HSE06 run on Cu2ZnGeSeS3 [Cm] finished: theoretical band gap = 1.44 eV
HSE06 run on Ba5In2I2 [Cmce] finished: theoretical band gap = 0.17 eV
an optimally tuned hybrid with spin-orbit coupling run on rhombohedral Sr14Sn3As12 [R3] finished: theoretical band gap = 1.63 eV
G0W0 with spin-orbit coupling run on tetragonal CdZn4Se4S [I-4] finished: theoretical band gap = 2.54 eV